Simulation summary

1. tetragonal Na₂LiGaI₄ in #139: hybrid DFT (HSE06) (remark: doubtful: it includes the strain energy of another functional's geometry) energy of mixing from Na3GaI4 and Li3GaI4 in the I4/mmm structure 2.929 meV/atom
2. TiTaNi2Al4 in Pmm2: DFT (PBEsol) lowest optical phonon at the zone centre (negative if imaginary) 59.58 cm⁻¹
3. Nb3CrC4 in Pm-3m: DFT (PBEsol) density of states within about 0.2 eV of the Fermi level 0.359 states/eV per atom, spin polarisation near the Fermi level 3.35 %, largest spin moment on one atom 2.011 μB
4. Zn4SSe3 in P3m1, -1.5% biaxial strain in the (0001) plane, other dimensions held: evGW@r2SCAN computed smallest direct gap 3.165 eV